DFT results

We ran optB88-vdW//rev-vdW-DF2 on the reaction CH3CH* → CH2CH* + H* on Al/Ru-terminated RuAl(110) (remark: the same calculation in rev-vdW-DF2 missed its lab check) and found that its activation barrier from the adsorbed reactant is 0.16 eV. We ran HSE06 on r2SCAN geometries on Li in an interstitial site at the As core of the perfect 60° dislocation in gallium(III) arsenide (GaAs) in #216 (Burgers vector 1/2⟨110⟩, line along ⟨110⟩, glide plane (111), core structure: glide set, with a 5/7 ring and a single period, one defect per 16.0 Å of line) (remark: the same calculation in r2SCAN missed its lab check in Si; includes the potential of a charged line, which depends on the cell) and found that its binding energy to the dislocation (positive if they attract, charge +1) is 0.65 eV. We ran PBEsol on HSE06 geometries on a Zr–Zr defect pair (Zr$_\text{Al}$–Zr$_\text{Al}$) in wurtzite aluminium nitride in #186 (charge +1, spin 1/2, about Cs symmetry, nucleus: Al with 4 N at 1.86 to 1.91 Å, 3.11 Å from the atom with the most spin) (remark: the isotropic part lacks core polarization) and found that its isotropic ²⁷Al hyperfine coupling a is 2.46 MHz and its axial ²⁷Al hyperfine coupling b (A∥ = a + 2b) is 3.02 MHz. We ran GGA-PBEsol on the band of the O-H stretch of OH bonded to Si (mixed with the O-H stretch of weakly hydrogen-bonded OH bonded to Si; the lower in wavenumber of 2 such; one mode per cell) at the reacting site before the step La-O-H* + HfCl4 → La-O-HfCl3* + HCl (earlier: LaCp3 binds at O-H and loses Cp as CpH, then H2O replaces the grafted group's Cp with OH, releasing CpH (twice)) on (101) surface of α-cristobalite SiO$_{2}$ with 4.9 Q³ silanols/nm² (1.6 nm² supercell) (remark: not checked against measurements; other bonds also changed, which the equation doesn't show) and found that its infrared intensity (per cell, field normal to the surface) is 11 km/mol. When the scission of the germanium–oxygen bond in Ge(OH)F$_{2}$-OSiH$_{3}$ (a molecular model for the oxide of SiGe) by HF in water (associative pathway, 3 additional explicit waters, etchant concentration 1 mol/L) is calculated with ωB97M-V/C-PCM//B3LYP-D4 (remark: this method missed its lab check), the Gibbs energy of the fourth transition state relative to the separated reactants (Ge-O breaks, 25 °C) is 11.1 kJ/mol and the Gibbs energy of the product complex relative to the separated reactants (25 °C) is 3.8 kJ/mol. When interstitial O near the a-Al$_{2}$O$_{3}$/a-InGaZn$_{4}$O$_{7}$ interface (on the a-Al$_{2}$O$_{3}$ side, 0.1 Å from interface 1, bonds: 2 O at charge +2, 2 Al and 3 Zn at charge -2) is calculated with HSE (remark: one site in one model; includes a wider rearrangement of the stack; the defect moves or rebonds away from this site; not converged with the cell's size; this method missed its lab check; includes rebonding), the mass-weighted displacement ΔQ between the charge states (0/-2) is 12.7 amu^½ Å. When an ordered monolayer of the amine C4H11N (R-NH2 → RNH2*, R = butyl) on unpassivated (10$\bar{1}$0) face of wurtzite ZnO (coverage 3.98 molecules nm⁻², 2 per surface cell) is calculated with BEEF-vdW on rev-vdW-DF2 geometries (remark: this kind of calculation missed its lab check; such changes were mostly too negative), the change in work function on coating (the step in the vacuum level, with no band bending) is -2.43 eV. We ran PBEsol on r2SCAN geometries on K_i in amorphous Ru$_{72}$B$_{28}$ (inserted into the largest voids, then relaxed, average over sites) (remark: the same calculation in r2SCAN missed its lab check; a learned potential made the glass; other atoms move most in some hops; single hops understate the barrier to diffusion) and found that its barrier of the easiest single hop is 2.49 eV. When gaseous WH(CH3)5 is calculated with ωB97X-D3(BJ), the dipole moment is 1.57 D. We ran RPBE-D3(0) on r2SCAN+rVV10 geometries on one Si guest atom on suspended monolayer graphene with a six-vacancy pore (one ring) (at the transition state for permeation) (remark: the top is no saddle, but the path's highest minimum; the spin state depends on the k-mesh) and found that its net spin moment is 0.00 μB, its size of the largest atomic moment that opposes the main one (in its PAW sphere) is 0.52 μB and its size of the largest atomic moment (in its PAW sphere) is 0.53 μB. When the dissociation of adsorbed BH$_{3}$ into BH$_{2}$* and H* on Ir(211) bearing 1.6 hexafluoroacetylacetonate per nm² (1.82 nm² cell, hfac: hexafluoroacetylacetonate) is calculated with harmonic transition-state theory on rev-vdW-DF2 (remark: this method missed its lab check on clean surfaces' barriers; an adsorbed state may be short-lived; no saddle, as the path falls straight to the products; may be too fast, as any rise to the separated fragments isn't counted; a reactant or product has no intact minimum; further bonds break past the saddle), the log10 of the backward rate constant in s⁻¹ (300 °C, per site at unit coverages) is 11.9. When interstitial Fe in diamond-cubic Ge in Fd-3m (at the measured lattice, charge +1, spin 3/2, about C3v symmetry, nucleus: Ge with 4 Ge at 2.44 to 2.45 Å, 4.73 Å from the atom with the most spin, mean of 3 alike) is calculated with r2SCAN on HSE06 geometries, the net spin on the atom (in its Voronoi cell) is 0.005 electrons. We ran ωB97M-V/SMD//B3LYP-D4 with no outer waters on the aqueous conversion of [Co(C6H4O7)(H2O)3]⁻ (octahedral, singlet, ligand bound by 1 alcohol O and 2 carboxyl O) to [Co(C6H5O7)(OH)(H2O)2]⁻ (octahedral, singlet, ligand bound by 1 alcohol O and 2 carboxyl O, protonated at carboxyl O) (balanced by liquid water; ligand, in any protonation state: citrate) (remark: not checked against measurements) and found that its standard Gibbs energy change at 25 °C is 1.8 kJ/mol. We ran r²SCAN on the bound F–vacancy pair, with the vacancy on the Ta site, in Ta$_{5}$N$_{6}$ in #193 (most stable of the nonequivalent Ta vacancy sites, F with 2 Ta and 4 N neighbors, including vacancy formation, F uptake from HF with H$_{2}$ evolution, Ta chemical potential set by pure Ta) (remark: not checked against measurements; the real crystal is probably full of vacancies, unlike this ideal one; a site further from the vacancy may bind it more) and found that its solution energy (without zero-point energy) is 2.25 eV and its solution energy (with zero-point energy) is 2.22 eV. We ran HSE on interstitial C near the interface of nitrided SiO2 on the polar faces of 4H-SiC (5.5 Å into the amorphous SiO2 from interface 1, the Si face, (0001), of 4H-SiC against nitrided SiO2, bonded to 1 O + 1 Si at charge +2, bonded to 1 O + 2 Si at charge -1) (remark: one site in one model; a metastable level; includes a wider rearrangement of the stack; this method missed its lab check; includes rebonding) and found that its vertical level above valence band of 4H-SiC (charge +2 to +1) is 2.81 eV, its relaxation energy after the vertical transition (charge +2 to +1) is 1.94 eV and its mass-weighted displacement ΔQ between the charge states (+2/+1) is 9.7 amu^½ Å. We ran HSE06 on r2SCAN geometries on an In atom (bonded to 5 O; 2.61 Å from the defect) at an O vacancy holding two H (charge 0; as two H on metals; the missing O was bonded to 2 Ga; nearest metals Ga at 1.7 Å, Ga at 1.9 Å, Ga at 2.6 Å, In at 3.4 Å and In at 3.5 Å) in indium gallium oxide (amorphous, 1 In per 2 Ga) (remark: such values missed their lab check, which had only other elements; a learned potential made the glass; includes a lasting rearrangement of the glass) and found that its quadrupole coupling C_Q of ¹¹⁵In is 203 MHz. We ran r²SCAN on a Zn atom (bonded to 4 O; 3.88 Å from the defect) at an O vacancy holding two H (charge 0; as two H on metals; the missing O was bonded to 3 In and 1 Zn; nearest metals Zn at 1.9 Å, In at 2.1 Å, In at 2.2 Å, In at 2.8 Å and In at 3.0 Å) in indium zinc oxide (amorphous, 1 In per 1 Zn) (remark: such values missed their lab check; a learned potential made the glass) and found that its quadrupole coupling C_Q of ⁶⁷Zn is 12.6 MHz and its field-gradient asymmetry η is 0.89. We ran TASK on r2SCAN+rVV10 geometries on hexagonal 2H-MoS$_{2}$ (P63/mmc) with Mo sites 3.12% occupied by V (5.8×10²⁰ dopants/cm³) (non-SOC calculation, bulk layered phase, ordered array of charge-neutral dopants, undoped lattice constants from r2SCAN+rVV10) (remark: not checked against measurements) and found that its dopant scattering potential for holes (rms matrix element times cell volume, between states 0.57 Å⁻¹ apart and 0.48 eV from the band edge) is 96 eV Å³. When an N atom (bonded to C and W, and to Ru of the surface) of intact adsorbed W(NtBu)2(NMe2)2 on pristine ruthenium (0001) substrate (adsorbate coverage of 0.63 per nm²) is calculated with RPBE ΔSCF on r2SCAN+rVV10 geometries (remark: its lab check passed, but had no case like this; partly dissociated, with a bond stretched by over 18%; at best metastable, as a reacted form is lower), the core-level N 1s binding energy (from the Fermi level, calibrated to one measured line) is 397.14 eV. When an ordered monolayer of the carboxylic acid C12H24O3 (R-COOH → RCOO* + ½ H2, R = 11-hydroxyundecyl) on pristine (100) face of TiN (coverage 4.48 molecules nm⁻², 2 per surface cell) is calculated with rev-vdW-DF2 (remark: this kind of calculation missed its lab check; such tilts were far too large), the mean tilt of the tails from the surface normal is 37 degrees. We ran harmonic transition-state theory on rev-vdW-DF2 on splitting of Al(CH$_{3}$)$_{3}$* into Al(CH$_{3}$)$_{2}$* and CH$_{3}$* on the (111) face of rhodium with preadsorbed chlorine at 6.0 × 10¹⁴ cm⁻² (1.01 nm² surface supercell) (remark: this method missed its lab check on clean surfaces' barriers; the layer rearranges into a higher form than its reference, and a lower one may exist; any barrier to entering the layer is left out; may be too fast, as any rise to the separated fragments isn't counted) and found that its log10 of the reaction probability per collision from the gas (300 °C, if the layer doesn't block it) is 0.0. We ran LAK on r2SCAN geometries on an In atom (neighbours O at 2.10, 2.19, 2.20, 2.21 and 2.28 Å; H at 2.01 Å; nearest metal Zn at 3.17 Å; 2.01 Å from the defect) at an O vacancy holding one H (charge 0; as H on metal; the missing O was bonded to 3 In and 1 Zn; nearest metals In at 2.0 Å, In at 2.1 Å, In at 2.4 Å, Zn at 2.5 Å and Zn at 3.5 Å) in amorphous InGaZnO_x (In/Ga/Zn molar ratio 2/1/1) (remark: a learned potential made the glass; it may ionize in a larger cell; this form is never the stable one in HSE06) and found that its net s spin on the atom (in its PAW sphere) is 0.023 electrons, its net p spin on the atom (in its PAW sphere) is 0.021 electrons and its net d spin on the atom (in its PAW sphere) is 0.007 electrons. We ran rev-vdW-DF2 on the methanol/Ni(100) adsorption system with a clean substrate surface (undissociated, 1.04 molecules/nm²) (remark: the same calculation in r2SCAN+rVV10 missed its lab check) and found that its adsorption energy (negative if bound) is -0.63 eV. When a Sn–H defect pair (Sn$_\text{In}$–H$_\text{i}$) in zinc blende indium(III) phosphide (defect charge 0, point group C3v) is calculated with r²SCAN, the bond length H-P (at the defect, 64-site cell, one k-point) is 1.440 Å and the net spin moment is 0 μB.